Simulation summary

K3Si3B2O10Cl (C2), gap: G0W0
functional: the Bethe-Salpeter equation (on r2SCAN's bands)
E_b^BSE (lowest singlet exciton): 1.131 eV
energy of the first bright exciton relative to the lowest singlet exciton: 0.000 meV
energy of the first non-dark singlet exciton relative to the lowest singlet: 0.000 meV
total oscillator strength of the lowest bright exciton: 0.79 per nm³
lowest bright exciton oscillator strength for optimally polarised light: 2.4 per nm³
singlet–triplet exchange splitting of the lowest exciton: 252.0 meV

VSbO4 (P21/m, no. 11), gap: G0W0
functional: the Bethe-Salpeter equation (on r2SCAN's bands)
E_b^BSE (lowest singlet exciton): 0.610 eV
energy of the first bright exciton relative to the lowest singlet exciton: 0.000 meV
energy of the first non-dark singlet exciton relative to the lowest singlet: 0.000 meV
total oscillator strength of the lowest bright exciton: 0.66 per nm³
lowest bright exciton oscillator strength for optimally polarised light: 2.0 per nm³
singlet–triplet exchange splitting of the lowest exciton: 132.0 meV

CaHg2TiF6 (Fm-3m)
functional: the Bethe-Salpeter equation (on r2SCAN's bands)
E_b^BSE (lowest singlet exciton): 1.018 eV
energy of the first bright exciton relative to the lowest singlet exciton: 0.000 meV
total oscillator strength of the lowest bright exciton: 0.73 per nm³
lowest bright exciton oscillator strength for optimally polarised light: 0.7 per nm³
singlet–triplet exchange splitting of the lowest exciton: 168.6 meV

Cs2HgTiCl6 (Fm-3m, no. 225)
functional: the Bethe-Salpeter equation (on r2SCAN's bands)
E_b^BSE (lowest singlet exciton): 0.484 eV
singlet–triplet exchange splitting of the lowest exciton: 39.5 meV

WSCl4 (I4, no. 79)
functional: the Bethe-Salpeter equation (on r2SCAN's bands)
E_b^BSE (lowest singlet exciton): 1.633 eV
energy of the first bright exciton relative to the lowest singlet exciton: 853 meV
total oscillator strength of the lowest bright exciton: 1.60 per nm³
lowest bright exciton oscillator strength for optimally polarised light: 2.4 per nm³
singlet–triplet exchange splitting of the lowest exciton: 395.8 meV

NbCl4 (C2/m, no. 12)
functional: the Bethe-Salpeter equation (on r2SCAN's bands)
E_b^BSE (lowest singlet exciton): 1.406 eV
singlet–triplet exchange splitting of the lowest exciton: 398.1 meV

In2TeCl6 (Fm-3m, no. 225)
functional: the Bethe-Salpeter equation (on r2SCAN's bands)
E_b^BSE (lowest singlet exciton): 0.357 eV
energy of the first bright exciton relative to the lowest singlet exciton: 0.000 meV
total oscillator strength of the lowest bright exciton: 1.25 per nm³
singlet–triplet exchange splitting of the lowest exciton: 818.2 meV

CsHBr2 (I4/mcm, no. 140)
functional: the Bethe-Salpeter equation (on r2SCAN's bands)
E_b^BSE (lowest singlet exciton): 1.132 eV
energy of the first bright exciton relative to the lowest singlet exciton: 158 meV
energy of the first non-dark singlet exciton relative to the lowest singlet: 158 meV
singlet–triplet exchange splitting of the lowest exciton: 1079.1 meV

CsNaBaH4 (I4mm, no. 107)
functional: the Bethe-Salpeter equation (on r2SCAN's bands)
E_b^BSE (lowest singlet exciton): 0.664 eV
energy of the first bright exciton relative to the lowest singlet exciton: 21 meV
total oscillator strength of the lowest bright exciton: 3.57 per nm³
lowest bright exciton oscillator strength for optimally polarised light: 5.4 per nm³
singlet–triplet exchange splitting of the lowest exciton: 294.0 meV

K2GaNbS4 (I-42m, no. 121)
functional: the Bethe-Salpeter equation (on r2SCAN's bands)
E_b^BSE (lowest singlet exciton): 0.726 eV
singlet–triplet exchange splitting of the lowest exciton: 56.6 meV

corundum-type Mg4Ta2O9, gap: G0W0
functional: the Bethe-Salpeter equation (on r2SCAN's bands)
E_b^BSE (lowest singlet exciton): 1.221 eV
energy of the first non-dark singlet exciton relative to the lowest singlet: 24 meV
singlet–triplet exchange splitting of the lowest exciton: 149.6 meV

BaZnBO3 (R-3m, no. 166)
functional: the Bethe-Salpeter equation (on r2SCAN's bands)
E_b^BSE (lowest singlet exciton): 0.844 eV
energy of the first bright exciton relative to the lowest singlet exciton: 0.000 meV
energy of the first non-dark singlet exciton relative to the lowest singlet: 0.000 meV
total oscillator strength of the lowest bright exciton: 2.73 per nm³
lowest bright exciton oscillator strength for optimally polarised light: 4.1 per nm³
singlet–triplet exchange splitting of the lowest exciton: 596.2 meV

ScOBr (Pmmn, no. 59)
functional: the Bethe-Salpeter equation (on r2SCAN's bands)
E_b^BSE (lowest singlet exciton): 0.742 eV
energy of the first bright exciton relative to the lowest singlet exciton: 5 meV
total oscillator strength of the lowest bright exciton: 2.41 per nm³
lowest bright exciton oscillator strength for optimally polarised light: 7.2 per nm³
singlet–triplet exchange splitting of the lowest exciton: 93.8 meV

KNaS (P4/nmm, no. 129)
functional: the Bethe-Salpeter equation (on r2SCAN's bands)
E_b^BSE (lowest singlet exciton): 0.456 eV
energy of the first bright exciton relative to the lowest singlet exciton: 0.000 meV
total oscillator strength of the lowest bright exciton: 2.32 per nm³
lowest bright exciton oscillator strength for optimally polarised light: 3.5 per nm³
singlet–triplet exchange splitting of the lowest exciton: 70.9 meV

PbV2O6 (C2/m, no. 12)
functional: the Bethe-Salpeter equation (on r2SCAN's bands)
E_b^BSE (lowest singlet exciton): 0.277 eV
energy of the first bright exciton relative to the lowest singlet exciton: 0.000 meV
total oscillator strength of the lowest bright exciton: 0.17 per nm³
lowest bright exciton oscillator strength for optimally polarised light: 0.5 per nm³

KCdGeF7 (C2), gap: G0W0
functional: the Bethe-Salpeter equation (on r2SCAN's bands)
E_b^BSE (lowest singlet exciton): 1.767 eV
energy of the first bright exciton relative to the lowest singlet exciton: 0.000 meV
energy of the first non-dark singlet exciton relative to the lowest singlet: 0.000 meV
total oscillator strength of the lowest bright exciton: 0.26 per nm³
lowest bright exciton oscillator strength for optimally polarised light: 0.8 per nm³
singlet–triplet exchange splitting of the lowest exciton: 227.4 meV

SrCS3 (R3c, no. 161)
functional: the Bethe-Salpeter equation (on r2SCAN's bands)
E_b^BSE (lowest singlet exciton): 0.588 eV
energy of the first non-dark singlet exciton relative to the lowest singlet: 433 meV
singlet–triplet exchange splitting of the lowest exciton: 143.3 meV

Ca2CeO2F4 (P-3m1, no. 164)
functional: the Bethe-Salpeter equation (on r2SCAN's bands)
E_b^BSE (lowest singlet exciton): 1.425 eV
energy of the first bright exciton relative to the lowest singlet exciton: 117 meV
total oscillator strength of the lowest bright exciton: 0.73 per nm³
singlet–triplet exchange splitting of the lowest exciton: 193.3 meV

CaSiN2 (Pca21, no. 29), gap: G0W0
functional: the Bethe-Salpeter equation (on r2SCAN's bands)
E_b^BSE (lowest singlet exciton): 0.506 eV
energy of the first bright exciton relative to the lowest singlet exciton: 0.000 meV
energy of the first non-dark singlet exciton relative to the lowest singlet: 0.000 meV
total oscillator strength of the lowest bright exciton: 0.81 per nm³
lowest bright exciton oscillator strength for optimally polarised light: 2.4 per nm³
singlet–triplet exchange splitting of the lowest exciton: 103.2 meV

Li2GeWO6 (R3, no. 146), gap: G0W0
functional: the Bethe-Salpeter equation (on r2SCAN's bands)
E_b^BSE (lowest singlet exciton): 0.938 eV
energy of the first bright exciton relative to the lowest singlet exciton: 0.000 meV
energy of the first non-dark singlet exciton relative to the lowest singlet: 0.000 meV
total oscillator strength of the lowest bright exciton: 0.61 per nm³
lowest bright exciton oscillator strength for optimally polarised light: 0.9 per nm³
singlet–triplet exchange splitting of the lowest exciton: 347.5 meV

RbLiCl2 (Cmcm, no. 63), gap: G0W0
functional: the Bethe-Salpeter equation (on r2SCAN's bands)
E_b^BSE (lowest singlet exciton): 1.090 eV
energy of the first bright exciton relative to the lowest singlet exciton: 0.000 meV
total oscillator strength of the lowest bright exciton: 2.42 per nm³
singlet–triplet exchange splitting of the lowest exciton: 189.4 meV

CuNbCl6 (R3, no. 146)
functional: the Bethe-Salpeter equation (on r2SCAN's bands)
E_b^BSE (lowest singlet exciton): 0.603 eV
total oscillator strength of the lowest bright exciton: 1.01 per nm³
lowest bright exciton oscillator strength for optimally polarised light: 1.5 per nm³
singlet–triplet exchange splitting of the lowest exciton: 43.3 meV

RbLiS (P4/nmm, no. 129)
functional: the Bethe-Salpeter equation (on r2SCAN's bands)
E_b^BSE (lowest singlet exciton): 0.390 eV
energy of the first bright exciton relative to the lowest singlet exciton: 0.000 meV
total oscillator strength of the lowest bright exciton: 1.73 per nm³

Cs2CuHCl6 (I4/mmm, no. 139)
functional: the Bethe-Salpeter equation (on r2SCAN's bands)
E_b^BSE (lowest singlet exciton): 1.411 eV
energy of the first bright exciton relative to the lowest singlet exciton: 787 meV
energy of the first non-dark singlet exciton relative to the lowest singlet: 708 meV
singlet–triplet exchange splitting of the lowest exciton: 274.8 meV

Ba2ZrTiO6 (Fm-3m, no. 225)
functional: the Bethe-Salpeter equation (on r2SCAN's bands)
E_b^BSE (lowest singlet exciton): 0.525 eV
energy of the first bright exciton relative to the lowest singlet exciton: 399 meV
total oscillator strength of the lowest bright exciton: 2.29 per nm³
singlet–triplet exchange splitting of the lowest exciton: 50.2 meV

BPS4 (I222, no. 23)
functional: the Bethe-Salpeter equation (on r2SCAN's bands)
E_b^BSE (lowest singlet exciton): 0.791 eV
singlet–triplet exchange splitting of the lowest exciton: 244.4 meV

Cs3H(SH)2 (P4/mmm, no. 123)
functional: the Bethe-Salpeter equation (on r2SCAN's bands)
E_b^BSE (lowest singlet exciton): 0.841 eV
energy of the first bright exciton relative to the lowest singlet exciton: 202 meV
energy of the first non-dark singlet exciton relative to the lowest singlet: 202 meV
singlet–triplet exchange splitting of the lowest exciton: 430.9 meV

Ba2H3Cl (P-3m1, no. 164)
functional: the Bethe-Salpeter equation (on r2SCAN's bands)
E_b^BSE (lowest singlet exciton): 0.339 eV
energy of the first bright exciton relative to the lowest singlet exciton: 0.000 meV
singlet–triplet exchange splitting of the lowest exciton: 40.4 meV

CsSnF3 (R3c, no. 161)
functional: the Bethe-Salpeter equation (on r2SCAN's bands)
E_b^BSE (lowest singlet exciton): 1.024 eV
energy of the first bright exciton relative to the lowest singlet exciton: 0.000 meV
total oscillator strength of the lowest bright exciton: 6.13 per nm³
lowest bright exciton oscillator strength for optimally polarised light: 9.2 per nm³
singlet–triplet exchange splitting of the lowest exciton: 1057.2 meV

Li2CN2 (R-3m), gap: HSE06
functional: the Bethe-Salpeter equation (on r2SCAN's bands)
E_b^BSE (lowest singlet exciton): 1.686 eV
energy of the first bright exciton relative to the lowest singlet exciton: 1332 meV
singlet–triplet exchange splitting of the lowest exciton: 814.7 meV

RbAgCrO4 (P3m1, no. 156)
functional: the Bethe-Salpeter equation (on r2SCAN's bands)
E_b^BSE (lowest singlet exciton): 1.044 eV
energy of the first bright exciton relative to the lowest singlet exciton: 204 meV
energy of the first non-dark singlet exciton relative to the lowest singlet: 77 meV
total oscillator strength of the lowest bright exciton: 0.24 per nm³
lowest bright exciton oscillator strength for optimally polarised light: 0.4 per nm³
singlet–triplet exchange splitting of the lowest exciton: 294.0 meV

NaLiO (P4/nmm, no. 129)
functional: the Bethe-Salpeter equation (on r2SCAN's bands)
E_b^BSE (lowest singlet exciton): 0.849 eV
energy of the first bright exciton relative to the lowest singlet exciton: 0.000 meV
total oscillator strength of the lowest bright exciton: 3.99 per nm³
singlet–triplet exchange splitting of the lowest exciton: 148.5 meV